First-principles data

Q: What does r2SCAN meta-GGA give for strontium-doped Hf0.5Zr0.5O2 in the polar Pca2_1 phase, Sr on 6.25% of cation sites with compensating V_O on 3.12% of O sites (polar-phase (001) in-plane lattice, ε∥ = 0%, this phase in its lowest-energy epitaxial orientation, single quasirandom Hf15Zr15Sr2O62 supercell) (remark: not checked against measurements)?
A: The pseudocubic short-axis length is 5.058 Å, the second-longest pseudocubic lattice parameter is 5.128 Å and the longest cell edge in the pseudocubic setting is 5.290 Å.

Q: What does HSE06 on r²SCAN geometries give for an O atom (bonded to 3 In and 1 Zn; 3.99 Å from the defect) at an O vacancy holding two H (charge +2; as one H on metal and a hydroxyl; the missing O was bonded to 1 In and 2 Zn; nearest metals Zn at 1.9 Å, Zn at 2.0 Å, In at 2.1 Å, In at 3.3 Å and Ga at 3.4 Å) in amorphous phase of In-Ga-Zn-O with 3:1:2 cation stoichiometry (remark: such values missed their lab check; a learned potential made the glass)?
A: The ¹⁷O C_Q is 0.85 MHz.

Task: estimate the rev-vdW-DF2 result for BCl3(ads) on clean Ru(10-10) (associative (non-dissociative) adsorption at 1.09 nm⁻²) (remark: at best metastable, as a reacted form is lower in r2SCAN+rVV10).
Answer: shortest adsorbate–surface B–Ru distance 2.13 Å

Q: What does r²SCAN+rVV10 give for a short-circuited RuAl(110)/Hf0.5Zr0.5O2(001)/RuAl(110) capacitor with a ferroelectric Pca2_1 film (8 cation planes thick, ordered alloy, CsCl-type RuAl strained to fit the film, abrupt single-domain model, polarization counted from cubic fluorite, with 1 O added for each outermost cation at its top interface, polarized toward the top interface) (remark: not checked against measurements)?
A: The out-of-plane polarization Pz of the film's central structure, evaluated at zero field with cubic fluorite as the reference is 53.7 μC cm⁻², the electric flux density at the center of the film is 53.5 μC cm⁻², the out-of-plane lattice strain in the center of the film relative to bulk under the same in-plane strain is 0.0 % and the average out-of-plane polar cation–anion displacement in the bulk is 0.29 Å.

Task: estimate the ωB97M-V//r²SCAN+rVV10 result for SiH2I2(ads) on freestanding ML-WS2 (associative (non-dissociative) adsorption at 0.72 nm⁻²) (remark: not checked against measurements).
Answer: adsorption energy, defined as E(adsorbate/surface) − E(surface) − E(free adsorbate) -0.54 eV

Q: What does HSE06 hybrid DFT give for arsenic on the nitrogen site adjacent to calcium on the gallium site in wurtzite GaN (most stable geometry for each charge state) (remark: a charge isn't stable at this strain; not checked against measurements)?
A: The ε(+2/+1) − E_VBM at +2% biaxial (001) strain is 0.416 eV.

Task: estimate the ωB97M-V//ωB97X-D3(BJ) result for the gas-phase ligand exchange PtH(CH3)(cod) + AlH3 → PtH2(cod) + AlH2(CH3) (cod: 1,5-cyclooctadiene) (remark: not checked against measurements; one step's saddle wasn't found in DFT).
Answer: enthalpy of the singlet transition state for step 1 of 2 relative to the separated reactants at 298 K -65.5 kJ/mol

Task: estimate the r²SCAN+rVV10 result for the reaction 1/2 H2(g) → H(surface) on initially bare 4H-SiC(11-20), after adsorbing 7.5 H per nm² (1.07 nm² cell) (remark: this method missed its lab check on metals).
Answer: mean differential reaction energy over the range from zero to this coverage -1.29 eV and average reaction energy from 3.7 per nm² to this coverage -1.30 eV

Task: estimate the HSE06 hybrid DFT result for Fe_W with an adjacent Se vacancy in freestanding single-layer 2H-WSe2 (remark: a charge is only barely stable; such values missed their lab check).
Answer: donor level (+1/0) above Ev 0.10 eV, donor level (+1/0) below Ec 1.97 eV and ε(+1/0) − E_vac -5.37 eV

Q: What does HSE06 on r²SCAN geometries give for an H atom (of a hydroxyl; nearest O at 0.999 and 1.72 Å; its O has Ga at 1.89 Å (which has 4 O), Zn at 2.03 Å (4 O)) at interstitial H (charge +1; as a hydroxyl; nearest metals Ga at 2.4 Å, Zn at 2.4 Å, Zn at 2.5 Å, Zn at 2.9 Å and Zn at 3.0 Å) in gallium zinc oxide (amorphous, 1 Ga per 2 Zn) (remark: such values missed their lab check, which had only other elements; a learned potential made the glass; includes a lasting rearrangement of the glass)?
A: The C_Q(²H) is 0.197 MHz and the quadrupolar asymmetry parameter ηQ is 0.12.

Task: estimate the r2SCAN meta-GGA result for a hydrogen interstitial adjacent to a hydrogen interstitial in ordered Hf0.5Zr0.5O2 in No. 7 (polar orthorhombic phase, Hf and Zr in alternate (001) planes, charge -2, C1 symmetry, local vibrational mode: the 2nd highest of 6).
Answer: deuterium isotope shift of the vibrational frequency in the harmonic approximation (both defect H atoms replaced by D) -451.5 1/cm and harmonic isotopic frequency ratio ω_H/ωD (D substituted at both H sites of the defect) 1.402

Task: estimate the rev-vdW-DF2//r²SCAN+rVV10 result for the etch step CF3I(g) → CF3 (on 1 In) + I (on 1 As) (CF3I breaking its C-I bond) on clean InAs(110) (cell area 1.57 nm²) (remark: not checked against measurements).
Answer: forward activation barrier starting from the adsorbed reactant 0.83 eV, ETS relative to the separated reactants 0.29 eV and activation barrier in the reverse direction 0.88 eV